| Formula | System | Functional | Shortest bond length from Co to the ligand's ring N [Å] | Longest bond length from Co to the ligand's ring N [Å] | Shortest Co–O(aqua) bond length [Å] | Longest Co–O(H2O) bond [Å] |
|---|---|---|---|---|---|---|
| [Co(C3H4N2)2(H2O)4]3+ (solvent: water) | octahedral, singlet, ligand bound by 2 ring N, protonated at ring N ×2; ligand, in any protonation state: pyrazole | B3LYP-D4/C-PCM with no outer waters | 1.904 | 1.909 | 1.918 | 1.950 |